Calculated properties

HSE gives monoclinic VBiO4 in C2/c a theoretical Eg^dir of 3.490 eV. GGA-PBEsol predicts that SnZnSc2O6 in R3 (-1% strain applied along the [0001] axis) has a lowest optical phonon frequency at Γ (imaginary shown as negative) of 115.6 cm⁻¹, a relative permittivity εr (electronic contribution, averaged over directions) of 4.755, a direction-averaged n(0) of 2.181 and a refractive index difference ne − no of -0.069. GGA-PBEsol gives InCsCl2 in C2/c a me* of 0.70 mₑ. BEEF-vdW gives SrBiAsO6 in P312 a formation energy of -1.59 eV/atom. rVV10 predicts that Zr2BC in Amm2 has a formation energy of -0.43 eV/atom. vdW-DF3-opt1 gives cyclohexasulfur (sulfur) a lowest optical phonon frequency at Γ (imaginary shown as negative) of 108.0 cm⁻¹. r²SCAN gives TiAg2 in P6/mmm an a-axis length of 4.658 Å, a lattice constant c of 2.704 Å, a D_calc of 8.616 g/cm³ and an average distance from each atom to its closest neighbor of 2.694 Å. r²SCAN+SOC gives Sn2Ru in I4/mcm (under biaxial strain of +2% in the (110) plane) a N(E) within ~0.2 eV of EF of 0.604 states/eV per atom, an energy relative to the unstrained structure of 11.05 meV per atom and an average in-plane normal stress (+ tensile, − compressive) of 4.262 GPa.